LDA run on ordered GaSe₀.₅S₀.₅ (P2₁/m) finished: electron effective mass = 0.14 m_e